{"formula": "bilayer of α-In2Se3 (fourfold side down) in AbBcA AbBcA stacking", "case": "stacking sequence read from the bottom up, capital letters denote anions", "xc": "rev-vdW-DF2", "remark": "not checked against measurements; rough, as the gap is nearly or fully closed; a layer's own planes slip at some shifts, so it may keep its form only by symmetry; sensitive to the choice of valence shells", "energy relative to AbBcA BcCaB stacking [meV per unit cell]": 108.68, "interlayer distance between facing atomic planes [Å]": 3.782}
{"formula": "a bilayer of α-In2Se3-type In2S3 (fourfold side down) in AbBcA CaAbC stacking", "case": "sites lettered from the bottom, anions in capitals", "xc": "HSE06-D3(BJ) on r2SCAN+rVV10 geometries", "remark": "not checked against measurements; a layer's own planes slip at some shifts, so it may keep its form only by symmetry; sensitive to the layer spacing, which this method didn't relax", "energy relative to AbBcA BcCaB stacking [meV per unit cell]": 2.05}